DFT results

With SOGGA, we obtain for Na<sub>4</sub>HClBr<sub>2</sub> (space group P2/m) a conduction-band effective mass of 0.57 mₑ.

With LDA+U, we obtain for Zn3Ta2O8 (space group Cmce) a conduction-band effective mass of 0.47 mₑ.

Calculations on In<sub>2</sub>Cd<sub>5</sub>S<sub>8</sub> (space group I-4m2) with PBEsol yield a conduction-band effective mass of 0.14 mₑ.

With N12, we obtain for Ca<sub>4</sub>PAsI<sub>2</sub> (space group P2/m) (remark: doubtful) a conduction-band effective mass of 0.45 mₑ.

With PBEsol, we obtain for SnCaBa<sub>2</sub>Te<sub>4</sub> (space group P2/m) (remark: doubtful) a conduction-band effective mass of 0.39 mₑ.

With r²SCAN, we obtain for ZnCd<sub>3</sub>STe<sub>3</sub> (space group R3m) a conduction-band effective mass of 0.11 mₑ.

Calculations on Ca<sub>2</sub>Sr<sub>3</sub>BaS<sub>6</sub> (space group Cm) with r²SCAN (remark: doubtful) yield a conduction-band effective mass of 0.43 mₑ.

Calculations on TeSe<sub>3</sub>O<sub>8</sub> (space group Pm) with r2SCAN+D3(BJ) (remark: doubtful) yield a conduction-band effective mass of 1.65 mₑ.